ordered Rb0.8K0.2H (R-3m) / DD-RSH-CAM / theoretical largest gap near EF: 5.737 eV / theoretical ε(lowest unoccupied) − ε(highest occupied): 5.737 eV
ZnLa2O4 (C2/m), substitutional S impurity at the O site (site 4 of 4), doped with 6.25% sulfur / r2SCAN0+SOC / theoretical largest gap near EF: 5.305 eV / theoretical ε(lowest unoccupied) − ε(highest occupied): 5.305 eV
AlGa5P5As (P3m1) / M08-SO / theoretical largest gap near EF: 3.686 eV / theoretical ε(lowest unoccupied) − ε(highest occupied): 3.686 eV
ordered Hg0.25Zn0.75Se (P3m1), neutral missing Se atom (site 2 of 4), 32 atoms per supercell / DD-PBE0 / theoretical largest gap near EF: 1.417 eV / theoretical ε(lowest unoccupied) − ε(highest occupied): 1.417 eV